DFT results

diamond cubic silicon (space group Fd-3m, cubic), Sn(Si) defect, in its lowest form at each charge | HSE06 | principal value of the isotropic elastic dipole tensor, P, for q = 0 (positive = expansive): 7.1 eV